Simulation summary

## cubic SnAuCu (F-43m)
HSE06 hybrid DFT results
elastic stiffness constant C44: 8.00 GPa
VRH Poisson's ratio: 0.483

## monoclinic Mg5CaN4 (C2)
r2SCAN meta-GGA results
relative permittivity ε_r (electronic contribution, averaged over directions): 5.669
long-wavelength refractive index n_∞ averaged over polarisation directions: 2.381

## orthorhombic MoWNbC3 (Amm2)
r2SCAN meta-GGA results
electron-phonon mass enhancement parameter λ: 0.550
electronic mean free path at T = 300 K: 4.706 nm

## cubic Ag3CrTe4 (P-43m)
HSE06 hybrid DFT results
mean atomic volume: 34.8 Å³/atom

## cubic AlYF6 (Fm-3m), +1.5% biaxial strain parallel to (001)
mBEEF results
E(ε) − E(0): 5.241 meV atom⁻¹
average in-plane stress (σ_xx + σ_yy)/2 (tensile > 0): 3.737 GPa

## triclinic ScLu2YO6 (P1)
r2SCAN meta-GGA results
calculated E_g: 4.89 eV

## Mg2Rh4AlSi (P4/mmm)
DFT (PBEsol) results
calculated E_g: 0.00 eV

## Mg2LuNbO6 (R3)
DFT (PBEsol) results
K_0: 151 GPa